Q: What does GGA-PBEsol give for Au4Mg4Ba3 in #71?
A: The average DOS within approximately ±0.4 eV of the Fermi level is 0.544 states/eV per atom.

Q: What does EAM (force field) give for AlMo5 in #12?
A: The volume is 15.9 A^3/atom.

Q: What does HSE give for the point defect As(i) (q = 0) in GaIn3As4 in #115 (32-atom supercell) (remark: doubtful)?
A: The total spin moment m_s of the cell is 1 μ_B.

Task: estimate the r²SCAN result for the point defect Ba(La) (12-fold site) in La4O in #166 (1 in every 28 substituted).
Answer: average DOS within approximately ±0.4 eV of the Fermi level 1.071 states/eV per atom

Q: What does r²SCAN+rVV10 give for SrCo2Sb2 in I4/mmm?
A: The average DOS within approximately ±0.2 eV of the Fermi level is 0.465 states/eV per atom, the spin polarization P close to the Fermi level is -5.93 % and the largest on-site spin moment is 1.017 μ_B.

Q: What does HSE give for the point defect Pt(Rh) (site 2 of 2) in RhNb in #10 (1 in every 12 substituted)?
A: The ΔE_sub is -0.55 eV.

Q: What does r²SCAN give for the MnSr3N3 (0001) surface in #176 (13.0 Å thin film) (remark: doubtful)?
A: The work function φ is 2.56 eV.

Q: What does GGA-PBEsol give for CuAuLu2 in #26?
A: The ΔE_f is -0.55 eV per atom.

Q: What does r²SCAN give for the (010) surface of AgSnInSe3 in Cmcm (13.4 Å film)?
A: The ionisation energy is 5.18 eV.

Q: What does HSEsol give for a neutral Pt-on-Co antisite (site 1 of 2) in IrCo6Pt in P-6m2 (24-atom cell)?
A: The average DOS within approximately ±0.4 eV of the Fermi level is 0.308 states/eV per atom, the spin polarization P close to the Fermi level is -36.87 % and the largest on-site spin moment is 2.251 μ_B.

Task: estimate the HSE result for Rh2Yb in #227.
Answer: average DOS within approximately ±0.4 eV of the Fermi level 1.356 states/eV per atom, spin polarization P close to the Fermi level -13.69 % and largest on-site spin moment 0.100 μ_B

Task: estimate the GGA-PBEsol result for Cr substituting for Ti (3-fold site) in TiO in P-62m (1 in 18) (remark: doubtful: differences from other cells or methods may come from unequal k-meshes, smearings or other settings).
Answer: largest on-site spin moment 1.972 μ_B

Q: What does HSE give for hexagonal CdSe?
A: The theoretical max. energy gap near E_F is 1.645 eV and the theoretical E_LUMO − E_HOMO is 1.645 eV.
Experiment gives CdSe (P63mc) a band gap of 1.74 eV (hexagonal).

Task: estimate the HISS result for the point defect Mg(Si) (q = 0) in Mg4BaGeSi2 in #123 (32-atom supercell).
Answer: average DOS within approximately ±0.4 eV of the Fermi level 0.145 states/eV per atom

Q: What does HSE give for the Tl2MgCl4 (001) surface in #12 (15.1 Å thin film)?
A: The ionisation energy is 6.77 eV.

Task: estimate the HSE result for the (100) surface of Cd4HgSeTe4 in Imm2 (6.8 Å film).
Answer: E_vac − E_CBM 3.70 eV

Task: estimate the HSE result for the Zn2Hg2CdSe5 (100) surface in #44 (4.2 Å thin film).
Answer: E_vac − E_CBM 3.63 eV

Task: estimate the GGA-PBEsol result for Al5Fe3 in #123.
Answer: frequency of the lowest Γ-point optical mode (negative values denote imaginary frequencies) 133.7 cm^-1

Task: estimate the SevenNet-l3i5 (machine-learned potential) result for BaAg2VSe3S in P1 (remark: doubtful: it relaxed to a cell whose proportions differ from the given one's by over 8%).
Answer: compression modulus 25 GPa

Task: estimate the r²SCAN+rVV10 result for a neutral Ag vacancy (site 2 of 4) in Ag5Cu3 in Cm (32-atom cell).
Answer: average DOS within approximately ±0.4 eV of the Fermi level 0.272 states/eV per atom

Task: estimate the r²SCAN+SOC result for the (010) surface of ZrMoGe in Pnma (7.1 Å film).
Answer: work function φ 3.87 eV

Task: estimate the rMS-RPBEl result for the Al2AuZr (100) surface in #63 (10.2 Å thin film).
Answer: theoretical E_g 0.00 eV

Q: What does r²SCAN give for AlGa4AsP4 in #44?
A: The a-axis length is 3.888 Å, the lattice constant b is 3.888 Å, the lattice parameter c is 27.46 Å, the crystal density is 4.037 g/cm³, the average nearest-neighbor distance is 2.374 Å and the average distance d_avg from Al to the 4 nearest atoms is 2.369 Å.

Q: What does HSE give for the point defect Fe(Al) (3-fold site) in Al3Ni in #62 (1 in every 24 substituted)?
A: The ΔE_sub is 0.61 eV.

Q: What does HSE give for the point defect V(Al) (q = 0) in Al2InAs3 in #36 (36-atom cell, chemical potentials of the pure elements) (remark: doubtful: it includes the strain energy of another functional's geometry)?
A: The formation energy is 4.85 eV.

Q: What does GGA-PBEsol give for the point defect S(i) (q = 0) in Y6As5S in #12 (36-atom supercell)?
A: The average DOS within approximately ±0.4 eV of the Fermi level is 0.179 states/eV per atom.

Q: What does r²SCAN+SOC give for the point defect V(Ca) (q = 0) in Pd3Ca2Si in #166 (24-atom cell, chemical potentials of the pure elements) (remark: doubtful: it includes the strain energy of another functional's geometry)?
A: The formation energy is 1.31 eV.

Q: What does HISS give for a (110) film of MgGeO3 (about 8 Å thick, with S for the outermost O)?
A: The ionisation energy is 7.05 eV.

Q: What does GGA-PBEsol give for the Ti2CSb (11-20) surface in #194 (8.0 Å thin film)?
A: The work function φ is 4.14 eV.

Task: estimate the r²SCAN result for a neutral Pd vacancy in PdPtGe in P63mc (36-atom cell, from the pure elements).
Answer: formation energy 0.97 eV

Task: estimate the MACE-MPA-0 (machine-learned potential) result for the point defect Na(K) (q = 0) in Ta2NaKO6 in #38 (40-atom cell, chemical potentials of the pure elements) (remark: doubtful).
Answer: formation energy 0.13 eV

Task: estimate the rev-vdW-DF2 result for the Au5Ba (10-10) surface in #191 (12.0 Å thin film) (remark: doubtful).
Answer: average DOS within approximately ±0.2 eV of the Fermi level 0.393 states/eV per atom